We ran DFT-PBEsol on Li3NbS3Te [R3m] ((0001) in-plane biaxial strain of +1%) (remark: without LO-TO splitting) and found that its ω_max(Γ) is 474 1/cm.
We ran MS0 on the silver mercury indium telluride AgHg2InTe4 [I-42m] and found that its cell volume per atom is 33.8 Å³ per atom.
We ran DFT (r2SCAN) on Na2CdSTe [P3m1] (sheared by +3.38% between the [1-100] and [0001] axes) and found that its calculated E_g is 1.88 eV.
When Ti3MoC2N2 [P4mm] is calculated with DFT-PBEsol, the density of states within about 0.2 eV of the Fermi energy is 0.416 states/eV per atom, the Hill-averaged shear modulus G_H is 200.3 GPa, the VRH Young's modulus is 493.2 GPa, the C11 is 562.4 GPa, the C12 is 227.8 GPa and the C13 is 132.6 GPa.
We ran PET-OMat-S (machine-learned potential) on the strontium lanthanum oxide SrLaO4 [Cm] (+2.25% biaxial strain in (100), no Poisson relaxation) and found that its lowest ω_opt(Γ) (< 0 if imaginary) is 94.51 1/cm.
When Cu2N2C2SO [Pm] is calculated with MACE-MPA-0+D3(BJ) (machine-learned potential) (remark: doubtful: it relaxed to a cell whose proportions differ from the given one's by over 8%), the lowest ω_opt(Γ) (< 0 if imaginary) is 31.34 1/cm.
When Cs2RbWO3F3 [R3] is calculated with DFT (r2SCAN), the bulk modulus B_0 is 37 GPa.
We ran DFT (LDA) on LiHBrI [Pm] and found that its conduction-band effective mass is 0.34 mₑ.
When Ba2NiSeO6 [Fm-3m] is calculated with DFT-PBEsol (remark: not the ground state), the formation energy per atom is -1.65 eV per atom.
We ran DFT (r2SCAN) on Zr4CN3 [R-3m] (at 3 GPa) and found that its density of states within about 0.2 eV of the Fermi energy is 0.292 states/eV per atom.
When Ti2Co3Al [P4/mmm] is calculated with BLYP (remark: doubtful: it includes the strain energy of another functional's geometry), the formation energy per atom is -0.46 eV per atom.
When Ba2Zn4Al2SiGe [Amm2] (-1.5% axial strain in the [001] direction) is calculated with DFT-PBEsol, the cell volume per atom is 20.9 Å³ per atom.
We ran DFT-PBEsol on the zirconium molybdenum oxide ZrMo2O8 [Pmn21] (+2% axial strain in the [010] direction) and found that its lowest ω_opt(Γ) (< 0 if imaginary) is 30.28 1/cm, its average electronic part of the relative permittivity is 3.719 and its mean long-wavelength refractive index is 1.928.
When the barium strontium gallium oxide BaSrGa4O8 [P-31m] (in the BaSrAl4O8 lattice) is calculated with hybrid DFT (HSE06), the calculated E_g is 4.92 eV.
We ran DFT (r2SCAN) on MgHfF6 [C2/m] (remark: doubtful: the cell's symmetry or starting geometry may have kept it from a lower structure) and found that its average electronic part of the relative permittivity is 1.931.
When CoPtSi4 [P4/mmm] is calculated with DFT (LDA) (remark: without LO-TO splitting), the ω_max(Γ) is 424 1/cm.
We ran GAM on LaTlO3 [P63/mmc] and found that its hole effective mass m_h* harmonically averaged over directions is 3.587 mₑ.
When 211 MAX phase Ta2AlC is calculated with DFT (r2SCAN), the lowest ω_opt(Γ) (< 0 if imaginary) is 65.53 1/cm.
When the zirconium platinum tin silicide Zr2Pt2SnSi [R3m] is calculated with GLLB-SC, the calculated minimum direct band gap is 1.748 eV.
When the sodium strontium iridium hydride NaSrIrH6 [F-43m] is calculated with SevenNet-l3i5 (machine-learned potential), the bulk modulus B_0 is 42 GPa.
We ran hybrid DFT (HSE06) on LiGeF3 [R3m] and found that its calculated minimum direct band gap is 6.242 eV.
We ran hybrid DFT (HSE06) on SrLaAuSTe2 [Cmcm] (+1.6% biaxial strain in the (001) plane, other dimensions held) and found that its calculated minimum direct band gap is 1.447 eV.
When MgTiZn intermetallic [P4/nmm] is calculated with DFT-PBEsol, the cell volume per atom is 17.2 Å³ per atom.
When the erbium tungsten oxide ErWO4 [Cmmm] is calculated with MACE-MPA-0 (machine-learned potential), the lowest ω_opt(Γ) (< 0 if imaginary) is 81.08 1/cm.
When the lithium gallium sulfide LiGaS2 [I-42d] is calculated with DFT-PBEsol, the average electronic part of the relative permittivity is 5.040, the mean long-wavelength refractive index is 2.245 and the extraordinary minus ordinary refractive index is 0.072.
We ran hybrid DFT (HSE06) on Ba2CaMoO6 [C2/m] and found that its lowest ω_opt(Γ) (< 0 if imaginary) is 26.52 1/cm.
When GaAl3N3As [Pm] (+0.8% uniaxial strain along [100]) is calculated with r2SCAN+D4, the density of states within about 0.2 eV of the Fermi energy is 0.045 states/eV per atom, the strain energy is 0.620 meV/atom and the longitudinal stress in uniaxial tension (+) or compression (−) is 1.990 GPa.
We ran hybrid DFT (HSE06) on the gold aluminum sulfide AuAlS2 [I-42d] and found that its calculated minimum direct band gap is 1.928 eV.
When MgPtCuGa intermetallic [F-43m] is calculated with RPA@r2SCAN, the formation energy per atom is -0.50 eV per atom.
When the magnesium zirconium gold silicide MgZrAu2Si2 [P-6m2] is calculated with DFT-PBEsol, the formation energy per atom is -0.61 eV per atom.
When the magnesium zinc oxide Mg5Zn2O7 [I4/mmm] (under 5 GPa pressure) is calculated with DFT-PBEsol (remark: without LO-TO splitting), the ω_max(Γ) is 673 1/cm.
When the strontium palladium gold germanide SrPdAuGe2 [F222] is calculated with r2SCAN+SOC, the density of states within about 0.4 eV of the Fermi energy is 0.425 states/eV per atom.